Computed values

We ran HSE06 on r2SCAN geometries on a Zn atom (bonded to 4 O at 1.95 to 2.03 Å) in amorphous Ga-Zn oxide (Ga:Zn = 1:5) (defect-free, quenched sample 2) (remark: such values missed their lab check; a learned potential made the glass) and found that its QCC C_Q for Zn-67 is -12.4 MHz.
We ran LDA on (La, P) co-doped rutile TiO2 with 1 La and 1 P on Ti sites in 8 formula units (lowest-energy configuration found, relaxed to zero stress, space group P1, ideal rutile axes with a ≤ b, single domain at 0 K and constant strain) (remark: the same calculation in r2SCAN+rVV10 missed its lab check; the rutile cell is partly reconstructed; undoped rutile TiO2 comes out much too soft) and found that its orientationally averaged static dielectric constant is 23.1, its total (electronic + ionic) dielectric constant along a is 20.3, its b-axis static dielectric constant is 23.0 and its static dielectric tensor component εcc is 26.1.